fluorinated anatase TiO<sub>2</sub> (101) slab with 10.3 F atoms per square nanometre, reaction TiH* + F* + H2(g) → TiH2* + HF(g) at a top Ti atom (originally bonded to 4 O and 2 F), cell area 1.16 nm²
functional: ωB97M-V//r2SCAN+rVV10
remark: not checked against measurements; a state may be metastable
ligand-uptake reaction energy: 1.48 eV

bare Ru(0001) surface, band of the antisymmetric deformation of CH3 bonded to N (the lower in wavenumber of 2 such; 2 modes per cell) at the reacting site after the step Hf(NMe2)4 → Hf(NMe2)3* + NMe2*, simulation cell of 1.0 nm²
functional: rev-vdW-DF2
remark: not checked against measurements; the product may have lower forms
IR intensity per cell with the field normal to the surface: 0.7 km/mol

aqueous cleavage of the Si-O bond of Si(OH)3-OB(OH)3⁻ (a cluster model of borosilicate glass) by F⁻ with NH4⁺, with 3 extra water molecules treated explicitly, 1 mol L⁻¹ preassembled etchant, via an associative pathway
functional: LC-ωPBE-D3(BJ)/SMD//B3LYP-D4
remark: this method missed its lab check
Gibbs free energy of the reactant complex relative to the separated reactants at 25 °C: 8.0 kJ/mol
ΔG<sub>TS1</sub> relative to the sum of the isolated reactants (Si–F bond making, T = 25 °C): 52.9 kJ/mol
G(first intermediate, adduct) − G(separated reactants) at 25 °C: 40.6 kJ/mol
relative free energy at 25 °C of the adduct formed as the second intermediate, with the sum of the isolated reactants set to zero: 44.3 kJ/mol
ΔG‡ for Si-O bond cleavage via TS3 measured from the separated reactants at 25 °C: 54.9 kJ/mol
ΔG(separated reactants → product complex) at 25 °C: 35.4 kJ/mol

Y,Cl-codoped polar orthorhombic ZrO<sub>2</sub> (Pca2₁) with Y on 6.25% of cation sites and Cl on 3.12% of anion sites, stress-free, Zr<sub>30</sub>Y<sub>2</sub>O<sub>62</sub>Cl<sub>2</sub> SQS supercell, one configuration
functional: r2SCAN+rVV10
volume per cation site: 34.79 Å3
average polar distortion amplitude per anion, measured from the fluorite positions: 0.303 Å